Calculated properties

rock-salt HfN (Fm-3m), -2% uniaxial strain along [001] by DFT (PBE) (remark: doubtful) => energy relative to the unstrained cell 8.915 meV/atom